## Ta2Mo3 (0001) surface [R-3m, #166], 9.3 Å slab
HSE06 results
work function: 3.73 eV